CuMg2GaSe4 [I-4] was studied in r2SCAN+rVV10, where its density equals 4.36 g/cc, its formation energy with respect to competing phases equals 38 meV/atom and its cohesion energy equals 3.68 eV atom⁻¹. Within DFT (r2SCAN), Ag2MgGeS4 [Pc] is found to have a mean atomic volume of 22.4 Å^3/atom. hexagonal Hf<sub>6</sub>CoBi<sub>2</sub> [P-62m] was studied in DFT (r2SCAN), where its mean atomic volume equals 21.2 Å^3/atom. trirutile zinc antimonate was studied in DFT (r2SCAN), where its largest eigenvalue of κ<sub>lat</sub> (r2SCAN, phonon BTE, T = 300 K) equals 20.03 W/mK. Within r2SCAN+rVV10, triclinic Cs<sub>3</sub>Te<sub>2</sub>Se<sub>2</sub> [P-1] is found to have a shear modulus G of 6 GPa and an elastic modulus of 15 GPa. tetragonal ordered Sr<sub>0.8</sub>Ca<sub>0.2</sub>O [I4/m] was studied in DFT (r2SCAN), where its first-step gravimetric water uptake from ice, relative to the starting solid equals 15.3 %. Within DFT (r2SCAN), the (110) surface plane of orthorhombic CaGe<sub>6</sub>N<sub>8</sub> [Imm2] is found to have a γ<sub>surf</sub> of 1.36 J m⁻². Ag2ZnSnTe4 [I-4] was studied in strained cells' stresses (r2SCAN), where its longitudinal elastic modulus (AMSET input) equals 64 GPa. Within DFT (r2SCAN), cubic Pt<sub>2</sub>In<sub>2</sub>O<sub>7</sub> [Fd-3m] is found to have a density of 9.74 g/cc, a formation energy with respect to competing phases of -113 meV/atom and a cohesion energy of 4.57 eV atom⁻¹. Within r2SCANh, tetragonal Bi<sub>2</sub>NiO<sub>6</sub> [P4<sub>2</sub>/mnm] is found to have a mean atomic volume of 12.4 Å^3/atom. trigonal potassium aluminium molybdate (KAlMo<sub>2</sub>O<sub>8</sub>) [P-3m1] was studied in hybrid DFT (HSE06), where its magnetization M equals 0.00 μB/atom. Within DFT (r2SCAN), Y2RuGe2 [C2/m] is found to have a net transport spin polarization along the majority-spin direction of 29 %, a minimum plasma frequency over all directions of 1.65 eV, a max. eigenvalue of the ω<sub>p</sub> tensor of 2.24 eV, a ρ<sub>0λ</sub> of 35.1 10⁻¹⁶ Ω m², a (ρλ)_min (best transport axis) of 27.0 10⁻¹⁶ Ω m² and a ρλ along the worst axis of 49.0 10⁻¹⁶ Ω m².